formula, symmetry, method, result
BeTiO3, "Amm2, No. 38", r²SCAN, r2SCAN electronic dielectric constant 3.66
Ca3In4N3, "I4/mmm, No. 139", r²SCAN+rVV10, mean atomic volume 18.8 Å³ per atom
BaSr4CaO6, "Pmmm, No. 47", HSE, magnetic moment per atom 0.00 μB per atom
Pd5InAs, "P4/mmm, No. 123", GGA-PBEsol, "e-ph-limited resistivity at 300 K, minimised over current direction 8.42 μΩ·cm; ρ_max/ρ_min over crystal directions 1.69; resistivity due to phonon scattering at 77 K, calculated with Ziman's formula 2.09 μΩ·cm; temperature coefficient of the phonon-limited resistivity at 300 K 0.353 % per K; Drude scattering time τ at 300 K 40.4 fs; plasma frequency (PBEsol) 3.24 eV"